First-principles data

| compound | symmetry | system | method | remark | result | experimental value |
|---|---|---|---|---|---|---|
| YCoRh2B | #123 | - | r2SCAN | - | ε_2^inter(0.5 eV) 12; ε_2^inter(0.75 eV) 15; ε_2^inter(1 eV) 15; ε_2^inter(1.25 eV) 20; ε_2^inter(1.5 eV) 29; ε_2^inter(2 eV) 28 | - |
| GdUIr2 | #11 | - | r2SCAN | - | zz component of the Gd electric-field-gradient tensor in its principal axis system -1.84 ×10²¹ V/m²; Gd-site field-gradient asymmetry parameter 0.24; Gd NQCC (absolute value) 56.6 MHz; highest zero-field quadrupole resonance frequency of the Gd nuclei 28.6 MHz | - |
| NaMgHgF5 | C2/c | - | r2SCAN | - | mean Bader effective charge Q_B of Na 0.91 e; mean Bader effective charge Q_B of Mg 1.79 e; mean Bader effective charge Q_B of Hg 1.28 e; mean Bader effective charge Q_B of F -0.80 e | - |
| CaAg4In4 | #87 | - | r2SCAN | - | average QTAIM atomic volume of Ca 14.9 Å3; average QTAIM atomic volume of Ag 23.7 Å3; average QTAIM atomic volume of In 24.5 Å3 | - |
| Ra2SrPaO6 | #12 | - | r2SCAN | - | mean Bader effective charge Q_B of Ra 1.62 e; mean Bader effective charge Q_B of Sr 1.59 e; mean Bader effective charge Q_B of Pa 2.88 e; mean Bader effective charge Q_B of O -1.29 e | - |
| Ca10Bi4O3 | #139 | - | r2SCAN+rVV10 | - | average QTAIM atomic volume of Ca 14.7 Å3; average QTAIM atomic volume of Bi 53.3 Å3; average QTAIM atomic volume of O 16.5 Å3 | - |
| Y2NiIr2 | Immm | - | r2SCAN | - | bulk modulus K 145 GPa | - |
| CoNb3Te6 | #182 | - | HSE06 | - | calculated VBM–CBM gap 0.00 eV | - |
| GeS | #11 | - | r2SCAN+rVV10 shifted to the HSE06 gap | - | calculated excess of the optical onset over the energy gap 0.37 eV; energy at which direct absorption first reaches 10 per micrometre 1.80 eV; theoretical maximum power conversion efficiency of a 0.5 μm thick solar cell from direct absorption 9.8 % | - |
| Ba4PuRu3O12 | #166 | - | r2SCAN+U | - | E_form -2.45 eV atom⁻¹ | - |
| CaSb2F12 | P-1 | 121Sb Mössbauer spectrum | r2SCAN+rVV10 | - | Sb Mössbauer isomer shift with respect to InSb 9.91 mm/s; Sb quadrupole interaction eQV_zz -1.80 mm/s; zz component of the Sb electric-field-gradient tensor in its principal axis system 4.11 ×10²¹ V/m²; Sb-site field-gradient asymmetry parameter 0.23 | - |
| Mn3Fe2Cr(PO4)6 | P1 | - | r2SCAN+U | - | m_e* 1.40 m_e | - |
| YCuTeS | #14 | - | r2SCAN | - | m_e* 0.49 m_e | - |
| AuScTe2 | P21/c | - | r2SCAN+rVV10 | - | shear modulus G 12.5 GPa; Young's modulus E 32.2 GPa; Poisson ratio (ν) 0.29; ρ_calc 7.27 g/cm³; bulk modulus −V(∂P/∂V) 23.0 GPa; elastic anisotropy (universal index) 9.0 | - |
| TiNb3Te6 | #182 | - | r2SCAN+rVV10 | - | cell volume per atom 25.2 A^3/atom | - |
| RbCr2SnO8 | #12 | - | r2SCAN+U | - | magnitude of m_s(Cr) with SOC 0.42 Bohr magnetons; net spin magnetic moment including spin–orbit interaction 1.00 μB per formula unit | - |
| LiTiSi2O6 pyroxene | - | - | r2SCAN+U | - | E_above_hull 0.0 meV per atom; ρ_calc 3.21 g/cm³ | - |
| CuNiF4 | #65 | - | r2SCAN+U | - | E_form -2.05 eV atom⁻¹ | - |
| VP4O12 | #15 | - | r2SCAN+U | - | Curie transition temperature 1.8 K; magnetic ordering temperature in the mean-field approximation 6.2 K; T_CW 6.2 K; magnon bandwidth 6.5 meV; spin-wave stiffness coefficient 4.7 meV Å²; exchange stiffness coefficient 0.01 pJ/m | - |
| Sc2HfAuN | #123 | - | r2SCAN | - | ω_p 2.42 eV; √⟨v_F²⟩ 3.06 ×10⁵ m/s; product of resistivity and mean free path 31.0 ×10⁻¹⁶ Ω m²; minimum plasma energy ħω_p 2.36 eV; ħω_p (max) 2.55 eV; figure of merit ρλ along the optimal transport axis 30.9 ×10⁻¹⁶ Ω m² | - |
| Na6HgBr6Cl2 | #225 | - | r2SCAN+rVV10 | - | cell volume per atom 25.9 A^3/atom | - |
| CaLa2Bi3 | Immm | - | r2SCAN+rVV10 | metallic, and in good metals electrons carry most of the heat | B/G 3.03; longitudinal sound velocity 3.00 km/s; speed of sound (transverse waves) 1.43 km/s; average sound speed v_avg 1.61 km/s; Debye temperature T_D 146 K; κ_ph,min 0.30 W/mK | - |
| tetragonal Heusler Rh2FeSn | - | - | r2SCAN | - | magnetization M 1.03 μB/atom | saturation moment per atom = 0.925 μB (tetragonally distorted Heusler, 4.2 K) |
| Ca2AlGeAs | #11 | - | r2SCAN | - | elastic tensor component C44 28.2 GPa; elastic tensor component C55 34.4 GPa; elastic tensor component C66 28.9 GPa; elastic tensor component C15 2.5 GPa; elastic tensor component C25 -2.1 GPa; elastic tensor component C35 -6.6 GPa | - |